Calculated properties

Q: What does B2GP-PLYP-D3(BJ)//ωB97X-D3(BJ) give for the gas-phase dissociative electron attachment e⁻ + InMe2(dmp) → InMe2⁻ + dmp (dmp: 3-dimethylaminopropyl) (remark: not checked against measurements)?
A: The minimum energy thermochemically required for the reaction at 0 K is 2.05 eV.

Q: What does ωB97M-V//ωB97X-D3(BJ) give for the gas-phase dissociative ionization e⁻ + SeMe(iPr) → SeMe + iPr⁺ + 2 e⁻ (remark: not checked against measurements)?
A: The minimum energy thermochemically required for the reaction at 0 K is 9.70 eV.

Q: What does CCSD(T)//ωB97X-D3(BJ) give for the gas-phase dissociative ionization e⁻ + SiMe2Cl → SiMeCl⁺ + CH3 + 2 e⁻ (remark: not checked against measurements)?
A: The minimum energy thermochemically required for the reaction at 0 K is 10.98 eV.

Q: What does B2GP-PLYP-D3(BJ)//ωB97X-D3(BJ) give for the gas-phase dissociative electron attachment e⁻ + InMe(NCO) → In(NCO) + CH3⁻ (remark: not checked against measurements)?
A: The minimum energy thermochemically required for the reaction at 0 K is 0.59 eV.

Q: What does CCSD(T)//ωB97X-D3(BJ) give for the gas-phase dissociative ionization e⁻ + ReO3(NH2) → ReO3 + NH2⁺ + 2 e⁻ (remark: not checked against measurements; some of this molecule's thresholds have a large triples correction)?
A: The minimum energy thermochemically required for the reaction at 0 K is 15.07 eV.

Q: What does r2SCAN-D4//ωB97X-D3(BJ) give for the gas-phase dissociative electron attachment e⁻ + Zr(NH2)2(NMe2) → Zr(NH2)(NMe2) + NH2⁻ (remark: not checked against measurements; a ground state's spin is unsure)?
A: The minimum energy thermochemically required for the reaction at 0 K is 3.85 eV.

Task: estimate the B2GP-PLYP-D3(BJ)//ωB97X-D3(BJ) result for the gas-phase dissociative ionization e⁻ + MgHEt → MgH⁺ + C2H5 + 2 e⁻ (remark: not checked against measurements).
Answer: minimum energy thermochemically required for the reaction at 0 K 9.31 eV

Task: estimate the B2GP-PLYP-D3(BJ)//ωB97X-D3(BJ) result for the gas-phase dissociative electron attachment e⁻ + BH2(SMe) → BH2 + SMe⁻ (remark: not checked against measurements).
Answer: minimum energy thermochemically required for the reaction at 0 K 2.95 eV

Task: estimate the CCSD(T)//ωB97X-D3(BJ) result for the gas-phase dissociative electron attachment e⁻ + SiI(OMe)2 → Si(OMe)2 + I⁻ (remark: not checked against measurements).
Answer: minimum energy thermochemically required for the reaction at 0 K -1.73 eV

Task: estimate the r2SCAN-D4//ωB97X-D3(BJ) result for the gas-phase dissociative electron attachment e⁻ + Mo(Me-amd) → Mo⁻ + Me-amd (Me-amd: N,N'-dimethylacetamidinato) (remark: not checked against measurements).
Answer: minimum energy thermochemically required for the reaction at 0 K 2.16 eV

Q: What does PBE0-D3(BJ)//ωB97X-D3(BJ) give for the gas-phase dissociative electron attachment e⁻ + i-C3F7OCH3 → i-C3F7⁻ + OCH3 (parent molecule: heptafluoroisopropyl methyl ether) (remark: not checked against measurements)?
A: The minimum energy thermochemically required for the reaction at 0 K is 1.28 eV.

Task: estimate the r2SCAN-D4//ωB97X-D3(BJ) result for the gas-phase dissociative electron attachment e⁻ + ZnCl2(py) → ZnCl(py)⁻ (as loosely held pieces) + Cl (py: pyridine) (remark: not checked against measurements).
Answer: minimum energy thermochemically required for the reaction at 0 K 3.06 eV

Q: What does r2SCAN-D4//ωB97X-D3(BJ) give for the gas-phase ion-pair formation e⁻ + AlCl3(NHMe2) → AlCl3⁻ + HNMe2⁺ + e⁻ (remark: not checked against measurements)?
A: The minimum energy thermochemically required for the reaction at 0 K is 8.32 eV.

Q: What does r2SCAN-D4//ωB97X-D3(BJ) give for the gas-phase electron-impact dissociative ionization ClF3 + e⁻ → F⁺ + ClF2 + 2e⁻ (remark: not checked against measurements)?
A: The minimum energy thermochemically required for the reaction at 0 K is 19.48 eV.

Task: estimate the PBE0-D3(BJ)//ωB97X-D3(BJ) result for the gas-phase dissociative ionization e⁻ + Mo(EtCp)2H2 → Mo(EtCp)H2 + EtCp⁺ + 2 e⁻ (remark: not checked against measurements; a ground state's spin is unsure).
Answer: minimum energy thermochemically required for the reaction at 0 K 12.67 eV

Q: What does r2SCAN-D4//ωB97X-D3(BJ) give for the gas-phase dissociative ionization e⁻ + GeH3(vinyl) → GeH2(vinyl)⁺ + H + 2 e⁻ (remark: not checked against measurements)?
A: The minimum energy thermochemically required for the reaction at 0 K is 10.63 eV.

Task: estimate the PBE0-D3(BJ)//ωB97X-D3(BJ) result for the gas-phase dissociative electron attachment e⁻ + OSiMe3 → Si(O)Me2⁻ + CH3 (parent molecule: trimethylsiloxyl radical) (remark: not checked against measurements).
Answer: minimum energy thermochemically required for the reaction at 0 K 0.78 eV

Task: estimate the PBE0-D3(BJ)//ωB97X-D3(BJ) result for the gas-phase electron-impact dissociative ionization PdOF + e⁻ → O⁺ + PdF + 2e⁻ (remark: not checked against measurements).
Answer: minimum energy thermochemically required for the reaction at 0 K 16.68 eV

Task: estimate the CCSD(T)//ωB97X-D3(BJ) result for the gas-phase ion-pair formation e⁻ + GaMe(NHMe) → Ga(NHMe)⁺ + CH3⁻ + e⁻ (remark: not checked against measurements).
Answer: minimum energy thermochemically required for the reaction at 0 K 9.01 eV

Task: estimate the CCSD(T)//ωB97X-D3(BJ) result for Br⁻ production by DEA to gas-phase SnBrI3 with SnI3 as the neutral fragment (remark: not checked against measurements).
Answer: minimum energy thermochemically required for the reaction at 0 K -0.39 eV

Q: What does r2SCAN-D4//ωB97X-D3(BJ) give for the gas-phase dissociative ionization e⁻ + Me-amd → CH3NCCH3 + NMe⁺ (rearranged) + 2 e⁻ (parent molecule: the neutral radical of the N,N'-dimethylacetamidinato ligand) (remark: not checked against measurements)?
A: The minimum energy thermochemically required for the reaction at 0 K is 10.97 eV.

Task: estimate the PBE0-D3(BJ)//ωB97X-D3(BJ) result for the gas-phase ion-pair formation e⁻ + InMe2(OH) → InMe2⁺ + OH⁻ + e⁻ (remark: not checked against measurements).
Answer: minimum energy thermochemically required for the reaction at 0 K 8.06 eV

Q: What does r2SCAN-D4//ωB97X-D3(BJ) give for the gas-phase electron-impact dissociative ionization OBr2 + e⁻ → Br⁺ + BrO + 2e⁻ (remark: not checked against measurements)?
A: The minimum energy thermochemically required for the reaction at 0 K is 13.01 eV.

Task: estimate the B2GP-PLYP-D3(BJ)//ωB97X-D3(BJ) result for POCl⁻ formation by electron attachment to gas-phase PO2Cl with loss of a neutral oxygen atom (remark: not checked against measurements).
Answer: minimum energy thermochemically required for the reaction at 0 K 3.47 eV

Task: estimate the PBE0-D3(BJ)//ωB97X-D3(BJ) result for the gas-phase dissociative ionization e⁻ + GeCpCl3 → GeCpCl2 + Cl⁺ + 2 e⁻ (remark: not checked against measurements).
Answer: minimum energy thermochemically required for the reaction at 0 K 16.84 eV

Task: estimate the r2SCAN-D4//ωB97X-D3(BJ) result for the gas-phase dissociative ionization e⁻ + AlHF2 → AlHF⁺ + F + 2 e⁻ (remark: not checked against measurements).
Answer: minimum energy thermochemically required for the reaction at 0 K 14.53 eV

Task: estimate the B2GP-PLYP-D3(BJ)//ωB97X-D3(BJ) result for the gas-phase electron-impact dissociative ionization GeClBr + e⁻ → Cl⁺ + GeBr + 2e⁻ (remark: not checked against measurements).
Answer: minimum energy thermochemically required for the reaction at 0 K 16.88 eV

Task: estimate the r2SCAN-D4//ωB97X-D3(BJ) result for the gas-phase dissociative ionization e⁻ + AsH2Ph → AsH2⁺ + Ph + 2 e⁻ (remark: not checked against measurements).
Answer: minimum energy thermochemically required for the reaction at 0 K 12.54 eV

Q: What does PBE0-D3(BJ)//ωB97X-D3(BJ) give for the gas-phase dissociative ionization e⁻ + dmbd → CH3C(CH2)C(CH2)2 + H⁺ + 2 e⁻ (parent molecule: 2,3-dimethyl-1,3-butadiene)?
A: The minimum energy thermochemically required for the reaction at 0 K is 17.32 eV.

Q: What does r2SCAN-D4//ωB97X-D3(BJ) give for the gas-phase dissociative ionization e⁻ + ScCp2 → ScCp⁺ + Cp + 2 e⁻ (remark: not checked against measurements)?
A: The minimum energy thermochemically required for the reaction at 0 K is 9.84 eV.

Task: estimate the ωB97M-V//ωB97X-D3(BJ) result for the gas-phase dissociative ionization e⁻ + Ni(iPr-amd) → Ni + iPr-amd⁺ (rearranged) + 2 e⁻ (iPr-amd: N,N'-diisopropylacetamidinato) (remark: not checked against measurements).
Answer: minimum energy thermochemically required for the reaction at 0 K 8.81 eV

Task: estimate the r2SCAN-D4//ωB97X-D3(BJ) result for the dissociative attachment process e + As2H4 → AsH2 + AsH2⁻ in the gas phase (parent molecule: diarsane) (remark: not checked against measurements).
Answer: minimum energy thermochemically required for the reaction at 0 K 0.83 eV